Q: What does r²SCAN on r²SCAN+rVV10 geometries give for a B atom (in BH2; bonded to 2 H, and to 3 Cu of the surface) of the adsorbed product of the step BH3 → BH2* + H* on pristine copper (111) substrate (areal coverage of 1.14 per square nanometer) (remark: the product may have lower forms)?
A: The ground-state Bader charge of B is 0.91 e, the q_Bader(B) with the core hole (hole charge included) is -0.57 e and the number of electrons gained by the adsorbate on core-hole formation from Bader analysis, which overestimates the charge transfer is 1.33.